MgTi2Rh2Sn2 (space group #122) was studied in DFT-r2SCAN, where its enthalpy of formation equals -0.65 eV atom⁻¹. iridium monoboride (IrB) (space group #187) was studied in r2SCAN+rVV10, where its V/N equals 10.7 Å³/atom. Within DFT-r2SCAN, CsRh2BiAs (space group #129) is found to have a V/N of 26.7 Å³/atom. Ba2Be(PO4)2 (space group #7) was studied in DFT-r2SCAN, where its ρ_calc equals 4.20 g/cm3, its decomposition energy (negative if stable) equals 53 meV per atom and its cohesive energy equals 5.86 eV atom⁻¹.